DFT results

formula; symmetry; case; method; remark; result
gas-phase DI channel e⁻ + CF₃CF=CHF → 2e⁻ + CF₃CFCF + H⁺; -; parent molecule: (Z)-1,2,3,3,3-pentafluoropropene; CCSD(T)//ωB97X-D3(BJ); -; thermochemical threshold at 0 K 18.57 eV
the gas-phase dissociation NiH(dmap)⁻ → Ni(dmap) + H⁻; -; dmap: 1-dimethylamino-2-propoxo; ωB97M-V//ωB97X-D3(BJ); not checked against measurements; fragmentation energy at 0 K 2.92 eV
gaseous SnH3F⁺; -; doublet, rearranged, cation of: fluorotrihydridotin; ωB97X-D3(BJ); -; "Sn partial atomic charge (Hirshfeld) 0.76 e; least positive Hirshfeld charge at a single H center 0.00 e; maximum H partial atomic charge (Hirshfeld) 0.31 e; F partial atomic charge (Hirshfeld) -0.06 e; Hirshfeld Nα − Nβ for the Sn atom 0.75; lowest Hirshfeld spin population (Nα − Nβ) on one H atom 0.00"
iPrOH adsorbed on amorphous SiO2 with 4.1 F per nm²; -; adsorbed without dissociation, 0.69/nm²; r2SCAN+rVV10; "not checked against measurements; one small patch, and a learned potential made the glass; the surface is metastable, as it has a lower form"; adsorption energy, defined as E(adsorbate/surface) − E(surface) − E(free adsorbate) -0.57 eV
the reaction CH2CCHCH* + O* → CHCHCCH* + OH* on Rh(111); -; -; harmonic transition-state theory on rev-vdW-DF2; this method missed its lab check on barriers; "log10(kf/s⁻¹) at 200 °C, per site at unit coverages -0.8; log10(kf/s⁻¹) at 300 °C, per site at unit coverages 1.7; log10(kf/s⁻¹) at 400 °C, per site at unit coverages 3.4; log10 of the reverse rate constant in s⁻¹ at 300 °C, per site at unit coverages 3.2"
the gas-phase dissociative electron attachment e⁻ + TiCl2Br2 → TiCl2Br + Br⁻; -; -; B2GP-PLYP-D3(BJ)//ωB97X-D3(BJ); not checked against measurements; thermochemical threshold at 0 K 0.22 eV
4H-carborundum; -; phosphorus substituting for carbon neighboring a native carbon interstitial, 4H polytype, charge +1, C1 symmetry, atom: the defect's C, with 1 C, 2 Si and 1 P as neighbours; DFT (r2SCAN); -; "Einstein frequency along the stiffest axis (all other atoms fixed) 1027 1/cm; single-atom vibrational frequency along the axis of intermediate stiffness with all other atoms frozen 671 1/cm; lowest principal Einstein frequency of the atom with the rest of the lattice held fixed 308 1/cm"
a regular O atom near the interface of amorphous Al2O3 on amorphous InGa3Zn2O8; -; 4.0 Å into the amorphous InGa3Zn2O8 from interface 1, total charge +1, reaction: O-H → H on another O, sought towards the channel's middle; r2SCAN + harmonic transition-state theory; "one path at one site in one model; the products have a lower arrangement; only H's modes are counted, with one too many at the saddle; no tunnelling; not checked against measurements"; "H/D KIE for the reverse step at 125 °C 0.9; H/D KIE for the reverse step at 400 °C 0.9"
Σ33 (554)[1-10] symmetric tilt grain boundary in bcc Nb; -; -; DFT (r2SCAN); -; minimum Nb–Nb separation 2.47 angstrom
silicon nitride wet-etch step in which H2O cleaves the Si-N bond of the model cluster Si(NH₂)₃-NHSi(OH)₃ in aqueous solution; -; microsolvated by 3 additional waters, in pure water, associative channel, not the lowest located; ωB97M-V/SMD//B3LYP-D4; "this method missed its lab check; ωB97M-V's Si-N barriers are far below those from measured etch rates"; largest free energy barrier at 25 °C measured from the reactants or any preceding minimum 65.6 kJ mol⁻¹
TiN (titanium(III) nitride); Fm-3m; free-standing [111] nanowire (d = 0.48 nm), wire stoichiometry Ti₇N₇, 14 atoms in the 1D unit cell, temperature 300 K, axial current flow; DFT (r2SCAN); "not checked against measurements; magnetic here, unlike the bulk, perhaps spuriously; another spin state competes; very sensitive to the Fermi level"; "ballistic quantum conductance at ΔEF = -0.2 eV 0.919 G₀; ballistic quantum conductance at ΔEF = -0.1 eV 0.744 G₀; ballistic quantum conductance at ΔEF = +0.1 eV 0.940 G₀; ballistic quantum conductance at ΔEF = +0.2 eV 0.857 G₀"
oxygen vacancy in amorphous In–Ga–Zn–O (In:Ga:Zn = 5:1:3); -; sample #5, 168 atoms; DD-PBE0 + transition-state theory with r2SCAN prefactors; "a learned potential made the glass; not checked against measurements"; "Arrhenius activation energy of the defect diffusivity (q = +2, 100–400 °C) 1.41 eV; base-10 logarithm of the diffusivity prefactor D0 in cm²/s in the +2 charge state, 100–400 °C -1.1"
Mo at the coincidence interface of Ru(0001) with Ta-terminated WC-type TaN(0001); -; one solute atom per 1.01 nm², matched at 16:13 surface cells, rotated by 13.9°, TaN strained by 2.2% and 2.2%; RPBE; "the same calculation in r2SCAN missed its lab check; an idealized interface, with no sites tried inside the TaN; the conductor would break within itself first"; solute-induced change in the work of separation per solute atom in the Rice-Wang model, solute on the TaN side after fracture (negative = embrittling) 0.88 eV
reaction Al(acac)* → Al* + acac* on Al/Co-terminated CoAl(110); -; acac: acetylacetonate; rev-vdW-DF2; -; "transition-state Al–O bond length for the bond being broken 2.48 angstrom; imaginary frequency of the transition state (magnitude, rigid slab) 103 1/cm; net Bader charge of the adsorbate at the transition state -0.22 e; change in forward activation energy on including zero-point energy -0.07 eV"
isolated neutral Rb–Ag atom pair; -; lowest-energy spin-unrestricted solution found; scalar-relativistic r2SCAN; -; "net unpaired electron count at an internuclear distance of 1.4 Å 0.00; net unpaired electron count at an internuclear distance of 1.5 Å 0.00; net unpaired electron count at an internuclear distance of 1.6 Å 0.00; net unpaired electron count at an internuclear distance of 1.8 Å 0.00; net unpaired electron count at an internuclear distance of 2 Å 0.00; net unpaired electron count at an internuclear distance of 2.2 Å 0.00"
zircon-type hafnium(IV) silicate; -; phosphorus substituting for silicon neighboring an oxygen-site vacancy, charge-state-specific ground-state geometry; hybrid DFT (HSE06); not checked against measurements; "lowest of the three principal elastic dipole components, charge -3, Fermi level pinned to the VBM (positive = lattice dilation) 0.4 eV; elastic dipole P_mid (intermediate eigenvalue, positive for outward expansion of the crystal), charge -3, EF = VBM 15.1 eV; highest principal component of the elastic dipole tensor, P_max (charge state -3, Fermi level at the valence band maximum, positive for expansion of the host) 24.7 eV"
F on O's site in amorphous InGaZnO4 of low density (5.24 g/cm³); -; at an O site originally bonded to Ga at 1.82 Å, In at 2.15 Å, In at 2.19 Å, Fermi level at the conduction band minimum, against ½F2 and ½O2; HISS; "a learned potential made the glass; not checked against measurements; one site in one model"; E_form, charge state +1 -0.57 eV
w-GaN:Sc with Sc at 4.17% of cation sites; -; stress-free, Ga₄₆Sc₂N₄₈ SQS supercell, one configuration; DFT (PBEsol); not checked against measurements; stiffened longitudinal acoustic velocity along c 7.82 km s⁻¹
bcc Mo(110)/B/bcc Mo(110) junction with 12.5 B atoms per nm²; -; bottom-to-top order, close-packed directions parallel; LAK + Landauer transport; "the same calculation in r2SCAN missed its lab check on sharp joins of pure metals; an idealized interface"; "RA product 1.95 fΩ m²; average reflection probability R 68.6 %; Landauer–Büttiker conductance per unit area 0.3509 ×10¹⁵ S/m²"
a shorted capacitor of tetragonal (P4mm) BaTiO3 (001) between Ag(001) electrodes; -; 16 cation planes thick, ending in TiO2 below and BaO above, fcc Ag strained to fit the film, abrupt single-domain model, polarized toward the top interface, reached by spontaneous reversal from the opposite polarity; r2SCAN+rVV10; "not checked against measurements; carriers spilled into the film in r2SCAN+rVV10, so barriers and fields reflect a pinned band edge, not the interface"; "Pz(E = 0) of the mid-film structure 34.0 μC/cm2; electric flux density D at mid-thickness of the film 34.0 μC/cm2"
the product complex of the gas-phase protolysis Ir(MeCp)(chd) + N2H4 → Ir(NH2NH)(chd) + MeCpH; -; "singlet; MeCpH: 1-methylcyclopentadiene, chd: 1,3-cyclohexadiene"; r2SCAN-D4//ωB97X-D3(BJ); not checked against measurements; enthalpy change from the free reactants at 298 K 54.5 kJ mol⁻¹
an O vacancy holding one H in amorphous In-Ga-Zn oxide (In:Ga:Zn = 3:1:1); -; charge +1, with H bonded to Ga at 1.74 Å, In at 1.91 Å, and 2.52 Å from the nearest O; DFT (r2SCAN); "a learned potential made the glass; this method's wavenumbers just missed their lab check"; "largest harmonic wavenumber of the hydrogen vibrations 1494 1/cm; QB(H) -0.47 e"
reaction cyclo[CCCHCHCHCH]* → CHCHCHCHCC* on Si-terminated tetragonal WSi2(112); -; -; r2SCAN+rVV10//rev-vdW-DF2; "the same calculation in rev-vdW-DF2 missed its lab check; the surface itself rearranges"; forward activation barrier from the adsorbed reactant 1.66 eV
lone Ru adatom on the Ge-alloyed Co(0001) surface, with Ge in 25% of top-layer sites; -; -; RPBE; "functionals disagree on its spin; the added element's arrangement is assumed"; "nearest-neighbour distance to Co at the saddle point for the most facile hop 2.26 angstrom; height h at the TS of the most favorable hop, above the top atom of the clean surface 1.48 angstrom; atoms-in-molecules (AIM) charge at the saddle point of the minimum-barrier hop -0.17 e; adatom local spin magnetic moment, magnitude, by Hirshfeld analysis at the saddle of the minimum-barrier hop 1.67 Bohr magnetons"
clean Cu(111) surface; -; "reaction [I]* + Hf(NMe2)4 → NMe2* + [I]Hf(NMe2)3 (Hf(NMe2)4 = tetrakis(dimethylamido)hafnium) at a full inhibitor layer of iodoethane (bound by EtI → C2H5* + I*; 2.7 per nm²), A = 1.48 nm², P = 10 Pa"; transition-state theory on rev-vdW-DF2//r2SCAN+rVV10; "not checked against measurements; from a constrained structure, not a true saddle; with estimated vibrations"; "common logarithm of the net per-site reaction rate in s⁻¹ at 150 °C, competition from other reactions ignored -17.9; common logarithm of the net per-site reaction rate in s⁻¹ at 250 °C, competition from other reactions ignored -15.5; common logarithm of the net per-site reaction rate in s⁻¹ at 350 °C, competition from other reactions ignored -13.8"
amorphous phase of In-Ga-Zn-O with 1:1:4 cation stoichiometry; -; "O atom (neighbours Zn at 1.90 Å (which has 3 O), Ga at 1.93 Å (5 O), In at 2.16 Å (4 O); 2.15 Å from the defect) at an O vacancy (charge +2; the missing O was bonded to 1 In and 3 Zn; nearest metals In at 1.6 Å, Zn at 2.5 Å, Zn at 2.5 Å, Zn at 2.7 Å and Ga at 3.0 Å)"; LAK with a full core hole on r2SCAN geometries; "such values missed their lab check; a learned potential made the glass"; "E_onset(with defect) − E_onset(without defect) for the same atom's O K-edge absorption -0.58 eV; shift in the center of gravity of the O K-edge absorption relative to the same atom without the defect 0.09 eV"
β-trisilicon tetranitride; -; cadmium substituting for silicon, net spin moment: 1 μB for charge +1, 2 μB for charge 0; DD-r2SCAN; "the spin is unsure; a lower electronic state was found; such values missed their lab check"; "vertical emission energy for radiative electron capture at charge state +1 2.33 eV; optical ionization energy (vertical) for hole detrapping from charge +1 4.62 eV"
PH₂* on Si-terminated CoSi₂(111); -; -; rev-vdW-DF2; -; "net Bader charge of the adsorbate -0.35 e; Δφ on adsorption at 1.12 nm² per adsorbate -0.49 eV; top harmonic vibrational frequency of the adsorbed species 2344 1/cm"
CCHCHCHC adsorbed on Si-terminated C49-TiSi2(021) (axes a < c < b); -; -; RPBE//rev-vdW-DF2; the same calculation in rev-vdW-DF2 missed its lab check; ΔE_form (ref. CH₄(g) and H₂(g)) 7.38 eV
gaseous AlMe2(SiCl3); -; name: dimethyl(trichlorosilyl)aluminium; CCSD(T)//ωB97X-D3(BJ); not checked against measurements; "ionisation energy (vertical) 9.58 eV; AIE (cation rearranges) 8.48 eV; vertical first electron affinity 0.45 eV; adiabatic EA 1.13 eV; VDE (anion) 1.95 eV"
the third transition state in the aqueous cleavage of the Ge-Si bond of Ge(SiH3)F2-SiH3 (a cluster model of SiGe) by HF2⁻; -; "3 further explicit waters, etchant at 1 mol/L, associative path; at this point: Ge-F forms and H transfer"; B3LYP-D4/C-PCM; -; "Ge–Si(leaving group) distance 2.446 angstrom; imag. freq. (abs. value) 97 1/cm; d(Ge–F) of the forming bond 1.893 angstrom; angle between the forming bond and the leaving-group bond 88 deg"
CH₂OH on EtCp-precovered Ru(0001) (1.3 EtCp/nm²); -; surface cell area 1.59 nm²; rev-vdW-DF2; "this method missed its lab check on clean surfaces; the clean surface's cell may differ in width"; shift in adsorption energy vs. the clean surface (positive if weaker) 0.07 eV